Calculated properties

DFT (LDA) run on Rh5Ir (P4/mmm) (remark: doubtful: it includes the strain energy of another functional's geometry) finished: formation energy = 0.0 eV per atom
vdW-DF-C09 run on GaAl2P2Sb (Imm2) (remark: doubtful: it includes the strain energy of another functional's geometry) finished: formation energy = -0.3 eV per atom
OFR2 run on YNi4Sn (Cmmm) finished: formation energy = -0.4 eV per atom
SCAN run on ordered YIn1.5Ga1.5Sb4 (P3m1) (remark: doubtful: it includes the strain energy of another functional's geometry) finished: formation energy = -0.2 eV per atom
DFT (LDA) run on BaAs2Bi (C2/m) finished: formation energy = -0.5 eV per atom
AM05 run on PbHfSe3 (P-1) (remark: doubtful: it includes the strain energy of another functional's geometry) finished: formation energy = -0.9 eV per atom
DFT-HSE06 run on LaPtSi3 (I4mm) finished: formation energy = -0.9 eV per atom
DFT-HSE06 run on ordered ZnS0.25Se0.5Te0.25 (R3m) finished: formation energy = -0.8 eV per atom
optB88-vdW run on InBiS3 (C2/m) (remark: doubtful: it includes the strain energy of another functional's geometry) finished: formation energy = -0.5 eV per atom
DFT-r2SCAN run on ZrIrAuZn (I-4m2) finished: formation energy = -0.6 eV per atom
DFT (LDA) run on Ti2ZnGa (P4/mmm) finished: formation energy = -0.4 eV per atom
MS2 run on ordered Mg0.5Zn0.5S (I4_1/amd) (remark: doubtful: it includes the strain energy of another functional's geometry) finished: formation energy = -1.0 eV per atom
RPA@r²SCAN run on InAl2 (C2/m) (remark: doubtful: it includes the strain energy of another functional's geometry) finished: formation energy = 0.1 eV per atom
rVV10 run on Re9C2N (P-62m) (remark: doubtful: it includes the strain energy of another functional's geometry) finished: formation energy = 0.0 eV per atom
PET-OMAD-S (machine-learned potential) run on In2Al3As4Sb (R3m) finished: formation energy = -0.3 eV per atom
DFT-r2SCAN run on ordered W0.5Mo0.5Ru (P4/mmm) finished: formation energy = 0.1 eV per atom